Calculated properties

otherwise H-covered cubic SiC(001)-2×1 (3C polytype), reaction CH3* + H* → CH2* + H2(g) (elimination from an adsorbed fragment; the group's H leaves with the other site's H) at the two atoms of one dimer (Si-CH3 and Si-H), surface supercell of 1.52 nm² by HSE06-D3(BJ)//r2SCAN+rVV10 (remark: not checked against measurements) -> ΔE(ads. products), pre-desorption reaction energy 3.55 eV
alpha-Al2O3 (R-3c), Mo replacing Al (Mo(Al)), charge 0, spin 3/2, about C3 symmetry, nucleus: O with 3 Al at 1.84 to 2.02 Å and 1 Mo at 2.08 Å, 2.08 Å from the atom with the most spin, mean of 3 alike by HSE06 -> ¹⁷O A_iso -0.56 MHz, electron–nuclear dipolar coupling constant T for ¹⁷O (A∥ = A_iso + 2T) 1.54 MHz, ¹⁷O quadrupolar coupling constant C_Q 2.44 MHz, electric field gradient asymmetry parameter 0.47, atomic spin population (Voronoi partitioning) 0.069 electrons, l = 1 component of the spin population in the atom's PAW sphere 0.018 electrons
α-quartz SiO2(0001) (bare, siloxane-bridged surface, no silanols), etch step (*O)2SiF2 + HF(g) + H2O(g) → (*O)SiF3 + *OH + H2O(g) (HF breaking the Si-O back bond, with H2O as the proton's relay; once the site has reacted with 2 HF), in-plane cell area of 1.44 nm² by r2SCAN+rVV10 (remark: not checked against measurements) -> E_coads (both molecules before reaction, negative when bound) -0.94 eV, reaction energy ΔE_r (free reactants → free products) -0.41 eV, net energy change from separated reactants to separated products at the best site located -0.61 eV, energy of the adsorbed products relative to the separated reactants -1.05 eV
Au atom occupying an Ru site in amorphous Ru80P20, sample mean, one value per site by r2SCAN (remark: not checked against measurements; a learned potential made the glass; sites were chosen for an easy hop of the host's atom) -> solute–vacancy binding energy for an adjacent Ru vacancy (positive = attraction) 0.43 eV, jump barrier into an adjacent ruthenium vacancy 0.64 eV
hafnon (HfSiO4), P-Ti pair (P(Si)–Ti(Hf)), charge -3, spin 1, about C1 symmetry, nucleus: Hf with 8 O at 2.11 to 2.35 Å, 3.55 Å from the atom with the most spin by PBEsol on HSE06 geometries -> atomic spin population (Voronoi partitioning) 0.013 electrons
elementary step CH3CH2I* → CH2CH2I* + H* on F-covered Mo(110) with 10.7 preadsorbed F atoms per nm², A = 1.12 nm² by harmonic transition-state theory on RPBE//rev-vdW-DF2 (remark: the layer rearranges into a higher form than its reference, and a lower one may exist; an adsorbed state may be short-lived; the layer has a lower arrangement that the search missed; the barrier may be too high, as the path starts above the reactants' lowest state) -> common logarithm of the rate constant of the back reaction in s⁻¹ per site, at 300 °C and unit coverages 4.1
the aqueous cleavage of the Si-O bond of Si(OH)2F-OSiH3 (a cluster model of SiO2) by HF2⁻, no further explicit waters, etchant at 1 mol/L, associative path by PBE0-D3(BJ)/SMD//B3LYP-D4 (remark: this method missed its lab check; the change with temperature is unreliable; with so few waters the barrier may be far off) -> common logarithm of the transition-state theory (TST) rate per bond per second in 1 molar etchant at 80 °C 6.6
a-In–Ga–Zn–O with cation ratio In:Ga:Zn = 5:1:6, In atom (bonded to 5 O; 3.64 Å from the defect) at interstitial H (charge +1; as a hydroxyl; nearest metals Zn at 2.4 Å, In at 2.5 Å, In at 2.6 Å, In at 2.7 Å and In at 3.0 Å) by LAK on r2SCAN geometries (remark: such values missed their lab check, which had only other elements; a learned potential made the glass; the structure isn't a minimum in HSE06) -> ¹¹⁵In nuclear quadrupole coupling constant (C_Q) 231 MHz
ZrB2 (P6/mmm), vacancy-mediated migration of Rh, substitutional on the Zr site, paired with V_Zr by r2SCAN (remark: not checked against measurements; may not be converged with the cell's size) -> E_b(solute–vacancy), with E_b > 0 for attraction 0.33 eV
Ni segregated to the coincidence interface between Rh(111) and TiN(001), solute coverage 1 atom per 1.00 nm², 16:11 coincidence cell, 4.3° rotation, TiN strained 2.4% and -0.8% by RPBE (remark: not checked against measurements; an idealized interface, with no sites tried inside the TiN) -> segregation energy at the most stable site, relative to a substitutional site in bulk Rh (negative = favorable segregation) -0.16 eV
ZnO, Na-vacancy pair (Na(Zn)–V(O)), charge 0, spin 1/2, about Cs symmetry, nucleus: Na with 3 O at 2.16 to 2.18 Å, part of the defect, 3.27 Å from the atom with the most spin by DD-PBE0 on HSE06 geometries (remark: this charge is never the stable one; the isotropic part lacks core polarization) -> a_iso(²³Na) 47.3 MHz, ²³Na dipolar hyperfine coupling T (A∥ = a_iso + 2T) 5.29 MHz
vacuum-separated ZrO2 (010) slab containing 2 cation planes and constructed from the non-centrosymmetric orthorhombic structure (space group Pca2_1), polar c axis, bare surfaces by r2SCAN+rVV10 (remark: not checked against measurements; it may have no barrier to the lower form; only metastable) -> surface formation energy (mean of both faces) 1.93 J/m^2, energy difference E − E_m (m: bulk monoclinic P21/c phase) 1648.0 meV per cation, ΔE above the lowest-energy configuration found for the same film 311 meV per cation
tetragonal (P42/nmc) ZrO2 with La on 6.25% of the cation sites and compensating vacancies on 1.56% of the O sites, clamped to the polar phase's (111) plane at +3% biaxial strain, in its own lowest orientation, one quasi-random Zr30La2O63 cell by r2SCAN+rVV10 (remark: this method missed its lab check; the tetragonal cell is distorted, and is tetragonal only on average) -> relative energy ΔE (vs. monoclinic film) 14.1 meV per formula unit
SnS-type monolayer of Sn2SeTe (Sn and Se above, Sn and Te below), lowest-energy 2×2 search result, polar form's cell, space group P1 by r2SCAN+rVV10 (remark: not checked against measurements; only roughly relaxed, and may have returned to the polar or another known form) -> energy referenced to the polar state 12.00 meV per 4-atom cell, magnitude of the electrostatic potential drop across it 0.01 V, thickness between the outermost atomic planes 2.91 Å
Ta2N (P-31m), Ca migration by the vacancy mechanism, on Ta's site, paired with a vacancy of Ta by PBEsol on r2SCAN geometries (remark: not checked against measurements) -> E_b(solute–vacancy), with E_b > 0 for attraction 0.27 eV
β-Ga2O3, Be-Sn pair (Be(Ga)–Sn(Ga)), defect charge +1, electron spin 1/2, sites Ga (CN 4, ⟨Ga–O⟩ = 1.84 Å) and Ga (CN 6, ⟨Ga–O⟩ = 2.00 Å), point symmetry close to Cs by r2SCAN on HSE06 geometries -> total spin population on the Be atoms -0.01 electrons, total spin population on the Ga atoms -0.02 electrons, total spin population on the O atoms 1.03 electrons, total spin population on the Sn atoms 0.00 electrons